CdSiAsP (I212121, no. 24) by DFT-r2SCAN => largest longitudinal piezoelectric stress constant 0.10 C m⁻², largest longitudinal piezoelectric modulus d 1.0 pC/N, maximum shear piezoelectric coefficient d 3.1 pC/N, magnitude of dh 0.0 pC/N, maximum longitudinal g coefficient 8.3 mV m/N, largest electromechanical coupling k_t² 0.1 %
sulvanite (Cu3VS4) by DFT-r2SCAN => largest longitudinal piezoelectric stress constant 0.11 C m⁻², largest longitudinal piezoelectric modulus d 2.6 pC/N, maximum shear piezoelectric coefficient d 4.6 pC/N, magnitude of dh 0.0 pC/N, maximum longitudinal g coefficient 41.0 mV m/N, largest electromechanical coupling k_t² 0.3 %
Nb2O2(Se2O5)(SeO3)2 (Pc, no. 7) by DFT-r2SCAN => largest longitudinal piezoelectric stress constant 0.61 C m⁻², magnitude of dh 5.6 pC/N, maximum longitudinal g coefficient 109 mV m/N, largest electromechanical coupling k_t² 3.5 %, maximum effective transverse piezoelectric coefficient e31,f 0.85 C m⁻²
Bi4Se3S3 (Pmc21, no. 26) by r2SCAN+rVV10 and r2SCAN => largest longitudinal piezoelectric stress constant 0.29 C m⁻², magnitude of dh 5.2 pC/N, maximum longitudinal g coefficient 46.2 mV m/N, largest electromechanical coupling k_t² 0.9 %, maximum effective transverse piezoelectric coefficient e31,f 0.24 C m⁻², max. energy harvesting FoM 0.34 GPa
Co3VSe2S2 (Cmm2, no. 35) by r2SCAN and HSE06 => largest longitudinal piezoelectric stress constant 0.05 C m⁻², largest longitudinal piezoelectric modulus d 1.2 pC/N, maximum shear piezoelectric coefficient d 2.5 pC/N, magnitude of dh 0.7 pC/N, maximum longitudinal g coefficient 12.4 mV m/N, largest electromechanical coupling k_t² 0.0 %
Zn4Te3Se (P-43m, no. 215) by r2SCAN+rVV10 and r2SCAN => largest longitudinal piezoelectric stress constant 0.05 C m⁻², largest longitudinal piezoelectric modulus d 0.8 pC/N, maximum shear piezoelectric coefficient d 1.3 pC/N, magnitude of dh 0.0 pC/N, maximum longitudinal g coefficient 8.3 mV m/N, largest electromechanical coupling k_t² 0.0 %
CaLaFeSnO6 (Pc, no. 7) by r2SCAN+U and HSE06 => largest longitudinal piezoelectric stress constant 0.21 C m⁻², largest longitudinal piezoelectric modulus d 1.6 pC/N, maximum shear piezoelectric coefficient d 2.6 pC/N, magnitude of dh 0.5 pC/N, maximum longitudinal g coefficient 8.2 mV m/N, largest electromechanical coupling k_t² 0.1 %
CaGeS2 (Pmc21, no. 26) by DFT-r2SCAN => largest longitudinal piezoelectric stress constant 1.45 C m⁻², largest longitudinal piezoelectric modulus d 23.3 pC/N, maximum shear piezoelectric coefficient d 32.1 pC/N, magnitude of dh 25.4 pC/N, maximum longitudinal g coefficient 115 mV m/N, largest electromechanical coupling k_t² 11.9 %
SrAlGeH (P3m1, no. 156) by DFT-r2SCAN => largest longitudinal piezoelectric stress constant 0.60 C m⁻², largest longitudinal piezoelectric modulus d 8.4 pC/N, maximum shear piezoelectric coefficient d 7.9 pC/N, magnitude of dh 8.2 pC/N, maximum longitudinal g coefficient 52.8 mV m/N, largest electromechanical coupling k_t² 3.1 %
SrCa3V4O12 (Pm, no. 6) by r2SCAN+U and HSE06 => largest longitudinal piezoelectric stress constant 1.92 C m⁻², largest longitudinal piezoelectric modulus d 7.6 pC/N, maximum shear piezoelectric coefficient d 11.9 pC/N, magnitude of dh 3.1 pC/N, maximum longitudinal g coefficient 12.6 mV m/N, largest electromechanical coupling k_t² 1.9 %
CaCoRuO6 (P312, no. 149) by PBEsol+U => largest longitudinal piezoelectric stress constant 0.51 C m⁻², largest longitudinal piezoelectric modulus d 6.1 pC/N, maximum shear piezoelectric coefficient d 14.1 pC/N, magnitude of dh 0.0 pC/N, maximum longitudinal g coefficient 26.7 mV m/N, largest electromechanical coupling k_t² 0.5 %
Zr2Se3S3 (Pm, no. 6) by r2SCAN+rVV10 and r2SCAN => largest longitudinal piezoelectric stress constant 0.18 C m⁻², largest longitudinal piezoelectric modulus d 2.4 pC/N, maximum shear piezoelectric coefficient d 3.5 pC/N, magnitude of dh 1.7 pC/N, maximum longitudinal g coefficient 27.7 mV m/N, largest electromechanical coupling k_t² 0.4 %
MgZnSeS (R3m, no. 160) by DFT-r2SCAN => largest longitudinal piezoelectric stress constant 0.22 C m⁻², largest longitudinal piezoelectric modulus d 3.1 pC/N, maximum shear piezoelectric coefficient d 5.2 pC/N, magnitude of dh 0.1 pC/N, maximum longitudinal g coefficient 46.0 mV m/N, largest electromechanical coupling k_t² 0.7 %
α-BeO by DFT-r2SCAN => largest longitudinal piezoelectric stress constant 0.26 C m⁻², largest longitudinal piezoelectric modulus d 0.6 pC/N, maximum shear piezoelectric coefficient d 0.8 pC/N, magnitude of dh 0.1 pC/N, maximum longitudinal g coefficient 9.8 mV m/N, largest electromechanical coupling k_t² 0.2 %
Y3AlSe6 (Cmc21, no. 36) by r2SCAN+rVV10 and r2SCAN => largest longitudinal piezoelectric stress constant 0.06 C m⁻², largest longitudinal piezoelectric modulus d 1.0 pC/N, maximum shear piezoelectric coefficient d 2.2 pC/N, magnitude of dh 1.0 pC/N, maximum longitudinal g coefficient 9.3 mV m/N, largest electromechanical coupling k_t² 0.0 %
Ba3ZnTiWO9 (P63mc) by DFT-r2SCAN => largest longitudinal piezoelectric stress constant 0.32 C m⁻², largest longitudinal piezoelectric modulus d 3.0 pC/N, maximum shear piezoelectric coefficient d 7.0 pC/N, magnitude of dh 1.5 pC/N, maximum longitudinal g coefficient 13.9 mV m/N, largest electromechanical coupling k_t² 0.3 %
In2Se5 (Cc, no. 9) by r2SCAN+rVV10 and r2SCAN => largest longitudinal piezoelectric stress constant 0.51 C m⁻², maximum longitudinal g coefficient 248 mV m/N, largest electromechanical coupling k_t² 7.4 %, maximum effective transverse piezoelectric coefficient e31,f 0.94 C m⁻²
Tl4CdV5O15Cl (P4, no. 75) by DFT-r2SCAN => largest longitudinal piezoelectric stress constant 0.57 C m⁻², largest longitudinal piezoelectric modulus d 27.0 pC/N, maximum shear piezoelectric coefficient d 21.3 pC/N, magnitude of dh 21.3 pC/N, maximum longitudinal g coefficient 242 mV m/N, largest electromechanical coupling k_t² 11.4 %
Ag2MgGeO4 (I-4, no. 82) by DFT-r2SCAN => largest longitudinal piezoelectric stress constant 0.46 C m⁻², magnitude of dh 0.0 pC/N, largest electromechanical coupling k_t² 1.8 %, maximum effective transverse piezoelectric coefficient e31,f 0.80 C m⁻², max. energy harvesting FoM 7.4 GPa
melilite-type Pr2Be2GeO7 by DFT-r2SCAN => largest longitudinal piezoelectric stress constant 0.24 C m⁻², largest longitudinal piezoelectric modulus d 1.5 pC/N, maximum shear piezoelectric coefficient d 2.6 pC/N, magnitude of dh 0.0 pC/N, maximum longitudinal g coefficient 15.1 mV m/N, largest electromechanical coupling k_t² 0.2 %
ZnO (P3m1, no. 156) by DFT-r2SCAN => largest longitudinal piezoelectric stress constant 1.10 C m⁻², largest longitudinal piezoelectric modulus d 8.8 pC/N, maximum shear piezoelectric coefficient d 14.2 pC/N, magnitude of dh 0.0 pC/N, maximum longitudinal g coefficient 90.2 mV m/N, largest electromechanical coupling k_t² 5.8 %
InSe3 (P1, no. 1) by r2SCAN+rVV10 and r2SCAN => largest longitudinal piezoelectric stress constant 0.59 C m⁻², largest electromechanical coupling k_t² 9.8 %, maximum squared thickness-shear coupling factor 10.7 %, maximum effective transverse piezoelectric coefficient e31,f 0.64 C m⁻², max. energy harvesting FoM 4.2 GPa
Mg2MnTaO6 (P1, no. 1) by r2SCAN+U and HSE06 => largest longitudinal piezoelectric stress constant 1.26 C m⁻², largest longitudinal piezoelectric modulus d 6.0 pC/N, maximum shear piezoelectric coefficient d 9.2 pC/N, magnitude of dh 1.0 pC/N, maximum longitudinal g coefficient 32.4 mV m/N, largest electromechanical coupling k_t² 2.7 %
wurtz-stannite AgCd2GaSe4 (Pmn21) by r2SCAN+rVV10 and r2SCAN => largest longitudinal piezoelectric stress constant 0.27 C m⁻², largest longitudinal piezoelectric modulus d 6.4 pC/N, maximum shear piezoelectric coefficient d 10.9 pC/N, magnitude of dh 1.0 pC/N, maximum longitudinal g coefficient 69.1 mV m/N, largest electromechanical coupling k_t² 0.9 %
Cu3SbS3 (P212121) by DFT-r2SCAN => largest longitudinal piezoelectric stress constant 0.20 C m⁻², largest longitudinal piezoelectric modulus d 5.0 pC/N, maximum shear piezoelectric coefficient d 11.3 pC/N, magnitude of dh 0.0 pC/N, maximum longitudinal g coefficient 47.3 mV m/N, largest electromechanical coupling k_t² 0.5 %
Ba3Sr3As4P2 (P-62m, no. 189) by r2SCAN+rVV10 and r2SCAN => largest longitudinal piezoelectric stress constant 0.14 C m⁻², largest longitudinal piezoelectric modulus d 3.9 pC/N, maximum shear piezoelectric coefficient d 7.7 pC/N, magnitude of dh 0.0 pC/N, maximum longitudinal g coefficient 42.2 mV m/N, largest electromechanical coupling k_t² 0.3 %
BaTeF6 (Fdd2, no. 43) by DFT-r2SCAN => largest longitudinal piezoelectric stress constant 0.75 C m⁻², largest longitudinal piezoelectric modulus d 18.4 pC/N, maximum shear piezoelectric coefficient d 15.9 pC/N, magnitude of dh 15.2 pC/N, maximum longitudinal g coefficient 228 mV m/N, largest electromechanical coupling k_t² 15.7 %
Gd3CdAlS7 (P63, no. 173) by r2SCAN and HSE06 => largest longitudinal piezoelectric stress constant 1.04 C m⁻², largest longitudinal piezoelectric modulus d 13.6 pC/N, maximum shear piezoelectric coefficient d 12.9 pC/N, magnitude of dh 8.0 pC/N, maximum longitudinal g coefficient 83.4 mV m/N, largest electromechanical coupling k_t² 7.1 %
La3AlO6 (Cmc21, no. 36) by DFT-r2SCAN => largest longitudinal piezoelectric stress constant 0.21 C m⁻², largest longitudinal piezoelectric modulus d 1.5 pC/N, maximum shear piezoelectric coefficient d 4.1 pC/N, magnitude of dh 2.9 pC/N, maximum longitudinal g coefficient 9.5 mV m/N, largest electromechanical coupling k_t² 0.1 %
BaAlF5 (P212121) by DFT-r2SCAN => largest longitudinal piezoelectric stress constant 0.10 C m⁻², largest longitudinal piezoelectric modulus d 1.4 pC/N, maximum shear piezoelectric coefficient d 4.8 pC/N, magnitude of dh 0.0 pC/N, maximum longitudinal g coefficient 18.3 mV m/N, largest electromechanical coupling k_t² 0.1 %
chalcopyrite GaAlN2 by DFT-r2SCAN => largest longitudinal piezoelectric stress constant 0.50 C m⁻², largest longitudinal piezoelectric modulus d 1.4 pC/N, maximum shear piezoelectric coefficient d 2.5 pC/N, magnitude of dh 0.0 pC/N, maximum longitudinal g coefficient 17.8 mV m/N, largest electromechanical coupling k_t² 0.7 %
Al3AsTe3 (Cm, no. 8) by r2SCAN+rVV10 and r2SCAN => largest longitudinal piezoelectric stress constant 0.22 C m⁻², largest longitudinal piezoelectric modulus d 2.7 pC/N, maximum shear piezoelectric coefficient d 4.7 pC/N, magnitude of dh 2.5 pC/N, maximum longitudinal g coefficient 31.3 mV m/N, largest electromechanical coupling k_t² 0.6 %